First-principles data

[HSE06] m-HfO2, Os substituting for Hf, charge -3, spin 1/2, about C1 symmetry, nucleus: Hf with 7 O at 2.06 to 2.32 Å and 1 Os at 2.62 Å, 2.62 Å from the atom with the most spin (remark: hardly checked against measurements for such a metal; this charge is never the stable one; the isotropic part lacks core polarization): isotropic hyperfine coupling constant of ¹⁷⁷Hf = -11.1 MHz, dipolar ¹⁷⁷Hf hyperfine coupling constant T (A∥ = a_iso + 2T) = -0.81 MHz